DFT results

Task: estimate the HSE06 on r2SCAN geometries result for an In atom (neighbours O at 2.08, 2.09, 2.10 and 2.33 Å; nearest metal Zn at 3.01 Å; 1.84 Å from the defect) with the most spin in its sphere at an O vacancy (charge +1; the missing O was bonded to 2 In and 2 Zn; nearest metals In at 1.8 Å, In at 2.1 Å, Zn at 2.2 Å, Zn at 2.3 Å and Ga at 3.4 Å) in a-InGaZnO₄ (low density, 5.24 g/cc) (remark: a learned potential made the glass; this form is never the stable one in HSE06).
Answer: integrated s spin density within the atom's PAW sphere 0.123 electrons, p component of the local spin magnetization in the PAW sphere 0.099 electrons and nd↑ − nd↓ in the atom's PAW sphere 0.005 electrons

Task: estimate the LAK on r2SCAN geometries result for R3m InGaZnO₄ with 25% of the In atoms replaced by Ge (3.1×10²¹ cm⁻³) (crystal with separate Ga and Zn layers, neutral dopants in a periodic supercell, undoped r2SCAN lattice parameters, without SOC) (remark: the same calculation in HSE06 missed its lab check).
Answer: EF relative to the VB edge 3.584 eV, absorption-edge blueshift 1.611 eV, electron optical mass 0.653 m₀ and intraband plasma frequency 2.54 eV

Q: What does ωB97X-D3(BJ) give for gaseous AlH(OH) (name: hydrido(hydroxo)aluminium)?
A: The Al–H distance (center to ligand) is 1.600 angstrom, the Al–O separation is 1.705 angstrom and the angle between the Al–H and Al–O bonds is 114 deg.

Q: What does HSE06 at r2SCAN's lattice give for C on Si's site next to interstitial Cr in diamond cubic Si (Fd-3m) (charge 0, Cs symmetry) (remark: further local modes may be missing)?
A: The mean bond length d_C–Si from the defect C to its 3 nearest Si atoms (64-atom host supercell, 1×1×1 k-mesh) is 1.937 angstrom.

Q: What does r2SCAN+rVV10 give for a T-phase (P42/nmc) ZrO₂ (101) film with 5 layers of metal ions and vacuum on both sides (indices for (a, b, c) = (3.6, 3.6, 5.2) Å, 1 HCl(ads) per 45 Å² on each side) (remark: not checked against measurements)?
A: The avg. cation Bader charge, cation layer no. 1 from surface, avg. of both faces is 2.66 e, the avg. cation Bader charge, cation layer no. 2 from surface, avg. of both faces is 2.69 e and the avg. cation Bader charge, cation layer no. 3 from surface, avg. of both faces is 2.69 e.

Q: What does r2SCAN+rVV10 give for the coincidence interface of Cu(111) with N-terminated wurtzite AlN(000-1) (commensurate 13:9 interface supercell, rotated 13.9°, AlN strained -2.2%/-2.2%) (remark: not checked against measurements; an idealized interface; the clean interface may be only metastable)?
A: The work of separation for cleavage within the Cu, with its interfacial layer left attached is 3.93 J/m².

Q: What does HSE06 + Boltzmann transport with a constant mean free path give for cubic Laves phase Al₂Sr (relaxed using the r2SCAN functional) (remark: the same calculation in r2SCAN missed its lab check)?
A: The apparent charge-carrier density from the modulus of the mean Hall constant at 295 K is 1.58 ×10²² cm⁻³ and the Hall-effect mobility at 295 K per nm of carrier mean free path is 3.02 cm² V⁻¹ s⁻¹.

Q: What does HISS give for an O vacancy with added N near the interface of amorphous SiO2 on amorphous InGaZnO4 (model 2) (1.2 Å into the amorphous InGaZnO4 from interface 1) (remark: one site in one model; an unsure charge correction; the same calculation in HSE06 missed its lab check)?
A: The defect level (+3/+1) above EV of a-InGaZnO₄ is 1.54 eV.

Q: What does HSE06 + Boltzmann transport with a constant mean free path give for Sn₂PdCa (Cmcm) (relaxed using the r2SCAN functional, a the shortest axis and b the longest) (remark: the same calculation in r2SCAN missed its lab check)?
A: The apparent charge-carrier density from the modulus of the mean Hall constant at 295 K is 4.30 ×10²² cm⁻³ and the Hall-effect mobility at 295 K per nm of carrier mean free path is 0.819 cm² V⁻¹ s⁻¹.

Q: What does LAK + Landauer transport give for interstitial O at the Σ11 (113)[1-10] symmetric tilt grain boundary in fluorite CoSi2 (segregant areal density 2.13 nm^-2) (remark: the same calculation in r2SCAN missed its lab check on pure metals' clean boundaries; may not be converged)?
A: The solute-induced increase in specific grain boundary resistance is 0.47 fΩ m², the resistance-area product is 2.53 fΩ m², the average probability of electron reflection is 66.9 % and the Landauer–Büttiker conductance per unit area is 0.2638 ×10¹⁵ S/m².

Q: What does transition-state theory on optB88-vdW//r2SCAN+rVV10 give for the reaction RuCp2 → C10H9Ru* + H* (by C-H scission; RuCp2 = bis(cyclopentadienyl)ruthenium) on bare Ru(0001) (1.01 nm² cell, gas at 10 Pa) (remark: r2SCAN+rVV10 missed its lab check on sticking probabilities; a higher saddle may lie on the way)?
A: The log10 of the reverse rate constant in s⁻¹ at 250 °C is 7.9 and the log10 of the reactive sticking coefficient at 250 °C is 0.0.

Task: estimate the transition-state theory on rev-vdW-DF2//r2SCAN+rVV10 result for MoCl5 adsorbed on a full inhibitor layer of aniline (bound by aniline → C6H6N* + ½ H2; 4.5 per nm²), less one molecule per cell, on bare TiN(100) (1.78 nm² cell) (remark: not checked against measurements; the adsorbed precursor is ionized, so this holds only at about one per cell; with estimated vibrations).
Answer: Arrhenius activation energy for molecular desorption (400 °C) 1.00 eV, log10 of the molecular desorption rate constant in s⁻¹ at 250 °C 7.2, log10 of the molecular desorption rate constant in s⁻¹ at 400 °C 9.4 and log10 of the molecular desorption rate constant in s⁻¹ at 550 °C 10.7